| Formula | Space group | Case | experiment | Theory | Remark | Result |
|---|---|---|---|---|---|---|
| MgFeAlO<sub>4</sub> | Imma | - | MgFeAlO4 (spinel, Fd-3m): saturation moment per atom = 0.043 μB | optPBE-vdW | not the ground state | net magnetic moment μ 0.71 μ_B/atom |
| silicon ditelluride | - | neutral missing tellurium atom (site 2 of 2) in a sheet, supercell size: 24 atoms | - | HSE06 | - | out-of-plane distance between the outermost atoms 4.282 Å; mean radial displacement of the defect's first coordination shell (positive outward) -0.018 Å; maximum atomic displacement in the host lattice 0.678 Å |
| wurtzite MgSe | P63mc | P substituting for Se, 1 in 24 | - | MGGAC | - | cell spin magnetic moment 0.994 μB; largest atomic spin magnetic moment 0.314 μB |
| HfTi2AlN | Cmcm | (110) surface, 11.9 Å film | - | PBEsol | - | work function 3.45 eV |
| Sr<sub>2</sub>VNbO<sub>6</sub> | C2/m | lutetium substitutional on strontium, 1 in every 6 substituted | - | PBEsol | - | substitution energy E<sub>sub</sub> 0.72 eV |
| In3N2As | P3m1 | - | - | r2SCAN | - | unit-cell edge length a 3.756 Å; unit-cell edge length c 18.92 Å |
| alpha-Sn | Fd-3m | Mg substituting for Sn, 1 in 32 | - | optB88-vdW | doubtful | electronic density of states near the Fermi level (within about 0.4 eV) 0.298 states/eV per atom |
| Nb<sub>5</sub>W<sub>2</sub> (100) surface | I4/mmm | 4.8 Å slab | - | HISS | - | calculated energy band gap 0.00 eV |
| NaLi3Mn2Br4Cl4 | Pm | - | - | HSE06 | - | Voigt–Reuss–Hill shear modulus 11.63 GPa; Young's modulus (Voigt–Reuss–Hill average) 29.38 GPa; largest atomic spin magnetic moment 4.629 μB; enthalpy of mixing ΔH<sub>mix</sub> from the Pmm2 end members Li<sub>2</sub>MnBr<sub>2</sub>Cl<sub>2</sub> and Na<sub>2</sub>MnBr<sub>2</sub>Cl<sub>2</sub> -0.392 meV atom⁻¹; isotropic Poisson ratio (VRH) 0.264; longitudinal acoustic velocity (polycrystalline average) 3.402 km/s |
| K<sub>2</sub>TiBr<sub>4</sub>I<sub>2</sub> (001) surface | C2/m | 18.7 Å slab | - | HSE06 | - | mean nearest-neighbor separation 2.764 Å; separation of the film's two opposite outermost atomic planes 16.93 Å; smallest interatomic separation 2.495 Å |
| Tl<sub>2</sub>Cu<sub>2</sub>HfS<sub>4</sub> (010) surface | C2/m | 7.4 Å slab | - | PBEsol | - | ionization energy 5.08 eV |
| ScAg<sub>8</sub> (110) surface | I4/mmm | 12.2 Å slab | - | LDA (VWN) | doubtful: it includes the strain energy of another functional's geometry | γ<sub>surf</sub> 1.20 J/m^2 |
| TaRhSi | Pnma | - | - | r²SCAN+D3(BJ) | - | electronic density of states near the Fermi level (within about 0.4 eV) 0.291 states/eV per atom |
| Pa<sub>3</sub>P<sub>4</sub> | I-43d | neutral missing phosphorus atom, Pa-rich case, periodic cell with 28 atoms | - | MACE-MPA-0 (machine-learned potential) | - | formation enthalpy 0.69 eV |
| Sr<sub>2</sub>MgPt<sub>2</sub>Sn<sub>3</sub> | Cm | - | - | PBEsol | - | electronic density of states near the Fermi level (within about 0.2 eV) 0.398 states/eV per atom; Voigt–Reuss–Hill shear modulus 33.34 GPa; Young's modulus (Voigt–Reuss–Hill average) 84.45 GPa; isotropic Poisson ratio (VRH) 0.267; longitudinal acoustic velocity (polycrystalline average) 3.567 km/s; aggregate shear-wave velocity V<sub>S</sub> 2.012 km/s |
| YSc<sub>2</sub>AlO<sub>6</sub> | R3 | - | - | HSE06 | - | calculated largest gap near E<sub>F</sub> 6.254 eV; calculated electronic gap between occupied and empty levels 6.254 eV |
| strontium titanate | R-3c | neutral missing titanium atom, supercell size: 40 atoms | - | r²SCAN+SOC | doubtful: the moment doesn't fit the electron count, so bands are partly filled on this k-mesh | cell spin magnetic moment 3.342 μB; largest atomic spin magnetic moment 0.405 μB; magnitude of the largest atomic orbital magnetic moment 0.003 μB |
| Na<sub>2</sub>TeF<sub>6</sub> | P312 | - | - | WC | - | E<sub>f</sub> -2.43 eV per atom |
| VMoF<sub>6</sub> | R-3 | neutral missing molybdenum atom, supercell size: 32 atoms | - | r²SCAN+rVV10 | - | cell spin magnetic moment 14 μB; largest atomic spin magnetic moment 1.886 μB |
| Ti<sub>6</sub>PtTe<sub>2</sub> | P-62m | neutral antisite platinum on the tellurium sublattice, 27-atom simulation cell, with respect to the elemental phases | - | PET-MAD-S 1.6 (machine-learned potential) | - | formation enthalpy -0.14 eV |
| La<sub>3</sub>ScLu<sub>4</sub>S<sub>12</sub> | Pm | - | - | PBEsol | - | hole eff. mass (directional harmonic avg.) 0.521 m_e; enthalpy of mixing ΔH<sub>mix</sub> from the Pnma end members LaLuS<sub>3</sub> and ScLuS<sub>3</sub> 10.35 meV atom⁻¹ |
| FeCo<sub>4</sub>Ni<sub>8</sub> | C2/m | - | - | PBEsol | - | E<sub>f</sub> -0.01 eV per atom |
| Co<sub>2</sub>S<sub>25</sub> | P1 | short dopant–dopant distance | - | r²SCAN+rVV10 | doubtful: it includes the strain energy of another functional's geometry | pair interaction energy E<sub>int</sub> (negative values indicate attraction) -1.362 eV |
| MgZn3O4 | I4/mmm | (100) surface, 4.3 Å film | - | PBEsol | - | γ<sub>surf</sub> 0.81 J/m^2 |
| HgGaTeI | P3m1 | nanosheet, 3-layer slab | - | mBEEF | - | hole eff. mass (directional harmonic avg.) 3.626 m_e |
| La<sub>2</sub>PbCl<sub>2</sub> | P-3m1 | neutral missing lead atom, 30-atom simulation cell, with respect to the elemental phases | - | MACE-MPA-0+D3(BJ) (machine-learned potential) | - | formation enthalpy 2.39 eV |
| Ti<sub>6</sub>CO<sub>2</sub> | P-31m | neutral missing oxygen atom, supercell size: 27 atoms | - | MS-PBEl | - | electronic density of states near the Fermi level (within about 0.4 eV) 0.751 states/eV per atom |
| MgBi2F12 | P-1 | O substituting for F (site 4 of 6), 1 in 24 | - | r²SCAN+D3(BJ)-ATM | - | substitution energy E<sub>sub</sub> 3.51 eV |
| SrCaGe (100) surface | P4/nmm | 22.0 Å slab | - | HISS | - | EA 2.37 eV |
| Eu2CN2Cl2 | C2/m | - | - | PBEsol+SOC | - | net magnetic moment μ 1.99 μ_B/atom |
| Ni<sub>4</sub>Cu<sub>3</sub>Al | Pmm2 | neutral missing copper atom (site 3 of 3), supercell size: 32 atoms | - | PBEsol | - | electronic density of states near the Fermi level (within about 0.4 eV) 0.840 states/eV per atom |
| Mg2Cd3S5 | Imm2 | (100) surface, 8.1 Å film | - | HSE06 | - | ionization energy 6.85 eV |